DFT results

| formula | space group | method | magnetic moment [μB/atom] | experiment |
|---|---|---|---|---|
| GaMoF₆ | R3̄ | r2SCAN+U | 0.38 | - |
| Mn₃Ga | Fm3̄m | r²SCAN | 0.95 | Mn3Ga (cubic D0_3, Fm-3m): saturation moment per atom 0.133 μB (film, 300 K, on V-buffered MgO, possible atomic disorder) |